Computed values

[r2SCAN with HSE06 band edges] walstromite (Ca2BaSi3O9), calcium on the barium site (CaBa), at the chemical potential limit most favorable to the defect: formation energy with Fermi level at valence band top (charge 0) = 0.33 eV
[r2SCAN with HSE06 band edges] Sn3Ba2O8 [C2/m], tin on the barium site (SnBa), at the chemical potential limit most favorable to the defect (remark: further charges may be stable): formation energy with Fermi level at valence band top (charge +2) = -3.19 eV, formation energy with Fermi level at valence band top (charge +1) = -1.46 eV, formation energy with Fermi level at valence band top (charge 0) = 0.21 eV
[r2SCAN with HSE06 band edges] MgBaAsF [P4/nmm], oxygen substitutional on fluorine (OF), at the chemical potential limit most favorable to the defect: formation energy with Fermi level at valence band top (charge 0) = 2.42 eV, formation energy with Fermi level at valence band top (charge -1) = 2.51 eV
[r2SCAN+rVV10 with HSE06 band edges] Cs2TeI6 [Fm-3m], Cs vacancy, in equilibrium with the phases into which the crystal would decompose (remark: further charges may be stable): formation energy with Fermi level at valence band top (charge 0) = 1.60 eV, formation energy with Fermi level at valence band top (charge -1) = 2.04 eV
[r2SCAN with HSE06 band edges] Ga2SiS [I-42d], Gd on Ga's site, in the growth that favours it most (remark: further charges may be stable): formation energy with Fermi level at valence band top (charge +2) = 1.87 eV, formation energy with Fermi level at valence band top (charge +1) = 2.40 eV, formation energy with Fermi level at valence band top (charge 0) = 2.86 eV, formation energy with Fermi level at valence band top (charge -1) = 4.87 eV, formation energy with Fermi level at valence band top (charge -2) = 7.24 eV
[r2SCAN+rVV10 with HSE06 band edges] Cd2HgTe3 [Cmc2_1], lithium substitutional on cadmium (LiCd), at the chemical potential limit most favorable to the defect: formation energy with Fermi level at valence band top (charge +1) = 1.15 eV, formation energy with Fermi level at valence band top (charge 0) = 0.71 eV, formation energy with Fermi level at valence band top (charge -1) = 0.75 eV
[r2SCAN+rVV10 with HSE06 band edges] In2Cu2Te3S [C2], tellurium vacancy (VTe), 2a site (0, 0.76, 0), most favorable growth conditions for the defect: formation energy with Fermi level at valence band top (charge +2) = 1.67 eV, formation energy with Fermi level at valence band top (charge 0) = 1.44 eV, formation energy with Fermi level at valence band top (charge -1) = 2.44 eV, formation energy with Fermi level at valence band top (charge -2) = 3.53 eV
[r2SCAN+rVV10 with HSE06 band edges] wurtzite cadmium selenide, fluorine substitutional on selenium (FSe), at the chemical potential limit most favorable to the defect: formation energy with Fermi level at valence band top (charge +1) = -0.12 eV, formation energy with Fermi level at valence band top (charge 0) = 1.44 eV, formation energy with Fermi level at valence band top (charge -1) = 3.12 eV